Computed values

Formula  System  Method  Shortest bond from adsorbate Al to surface H [Å]  Largest change in Al-Cl bond length on adsorption [Å]  Largest change in Al-C bond length on adsorption [Å]  Largest change in C-H bond length on adsorption [Å]
AlMeCl2 adsorbed on Si(111), with one H on each top Si atom  coverage 0.87 per nm², intact  r2SCAN+rVV10  1.91  0.025  0.007  0.002